First-principles data

stannite Cu2HgGeTe4, temperature: 300
functional: HSE06 hybrid DFT
remark: k-mesh untested
largest eigenvalue of the κl tensor at 300 K (HSE06 + BTE): 2.86 W m-1 K-1
average isotopically pure lattice thermal conductivity at 300 K (BTE, HSE06): 2.70 W m-1 K-1
a-axis lattice thermal conductivity at 300 K (BTE, HSE06): 2.86 W m-1 K-1
lattice thermal conductivity along the b axis at 300 K from the Boltzmann transport equation with HSE06: 2.86 W m-1 K-1
c-axis lattice thermal conductivity at 300 K from the Boltzmann transport equation with HSE06: 2.29 W m-1 K-1